At the VASP (PBEsol) level, GaP doped with magnesium to 2×10¹⁶ cm⁻³ and strained by +0.6% (remark: the next with an even envelope) shows an energy gap to the next level of 31.2 meV.
According to VASP (r2SCAN), Ge-doped GaAs (1.1×10¹⁵ cm⁻³) under +0.27% strain (remark: the next with an even envelope) has an energy gap to the next level of 11.1 meV.
According to VASP (r2SCAN), InP containing 5×10¹³ Mg atoms/cm³ and strained by +0.6% (remark: the next with an even envelope) has an energy gap to the next level of 23.6 meV.